DFT results

## In3AlAs4 [P-43m], Li on Al's site, an ordered alloy
HSE06 results
distance from the Li atom to its nearest neighbour, As (charge -2): 2.45 Å
displacement of the Li atom from the lattice site (charge -2): 0.02 Å